Task: estimate the HSE06 result for a N vacancy complexed with interstitial H in h-boron nitride (at the measured lattice, charge +1, spin 1/2, about Cs symmetry, nucleus: B with 1 H at 1.22 Å and 2 N at 1.42 Å, 2.77 Å from the atom with the most spin) (remark: this charge is never the stable one).
Answer: CQ(¹¹B) 4.10 MHz, asymmetry of the EFG tensor 0.26, spin-up minus spin-down electron count in the atom's Voronoi cell 0.058 electrons, s-orbital spin population in the atom's PAW sphere 0.018 electrons and atomic p spin population ρp (PAW sphere) 0.053 electrons